Calculated properties

- HgTi3N (space group Pm-3m): r2SCAN meta-GGA (remark: the magnetic order is undecided) magnetic moment 0.29 μB per atom
- TiAuTe5 (space group Cmcm): r2SCAN+rVV10 magnetic moment 0.00 μB per atom
- SnCsIBr2 (space group Pmc2_1): r2SCAN meta-GGA magnetic moment 0.00 μB per atom
- CdSb2Se (space group P6_3mc): r2SCAN+rVV10 magnetic moment 0.00 μB per atom
- Sn2Li2O5 (space group C2/m): r2SCAN meta-GGA magnetic moment 0.00 μB per atom
- MgIBr (space group P3m1): r2SCAN+rVV10 magnetic moment 0.00 μB per atom
- LiNaCO3 (space group P6_3/m): HSE06+D3 magnetic moment 0.00 μB per atom
- TaHf2N4 (space group Cmmm): DFT (PBE) magnetic moment 0.00 μB per atom
- Sc2Te3 (space group Immm): r2SCAN+rVV10 magnetic moment 0.00 μB per atom
- YZr2S4 (space group C2/m): r2SCAN meta-GGA magnetic moment 0.00 μB per atom
- PtNbCa (space group F-43m): r2SCAN meta-GGA magnetic moment 0.00 μB per atom
- Li2CuAl (space group Fm-3m): r2SCAN meta-GGA magnetic moment 0.00 μB per atom
- SrLaIrN2 (space group I4mm): r2SCAN meta-GGA magnetic moment 0.00 μB per atom
- BiHfRb3S2 (space group Imm2): r2SCAN+rVV10 magnetic moment 0.00 μB per atom
- Al2TcMo2Si4 (space group C222): r2SCAN meta-GGA magnetic moment 0.00 μB per atom
- MoSnO4 (space group P2_13): r2SCAN meta-GGA magnetic moment 0.00 μB per atom